With r2SCAN meta-GGA, we obtain for NaSnO₅As (space group No. 15) a m*_DOS (electrons) of 0.38 m_0, a NC (300 K) of 5.9e+18 per cm³, an energy separation to the next conduction band of 2.29 eV, an effective hole mass of 5.1 m_0, a density-of-states mass md* for holes of 11 m_0 and a VB effective density of states at 300 K of 8.6e+20 per cm³.